Computed values

reaction of adsorbed SiCH₃ with adsorbed H to give adsorbed CH₄ and adsorbed Si on the Si-terminated (111) surface of CoSi₂; harmonic transition-state theory on RPBE//rev-vdW-DF2; base-10 logarithm of the per-site forward rate constant in s⁻¹ at 200 °C and unit coverages: -11.6; base-10 logarithm of the per-site forward rate constant in s⁻¹ at 300 °C and unit coverages: -7.3; base-10 logarithm of the per-site forward rate constant in s⁻¹ at 400 °C and unit coverages: -4.2; log10 of the backward rate constant in site⁻¹ s⁻¹ at 300 °C and unit coverages: -6.5
chlorinated monoclinic HfO2(-111), with 9.2 Cl per nm², reaction Hf(C2H5)* + 3 Cl* → Hf vacancy + HfCl3(C2H5)(g) at a top Hf atom (originally bonded to 4 O and 3 Cl), 1.31 nm² cell; rev-vdW-DF2//r²SCAN+rVV10 (remark: not checked against measurements; includes the strain of a crowded layer; may include a rearrangement of the surface); energy cost of releasing the etch product from the surface into the gas phase: 1.26 eV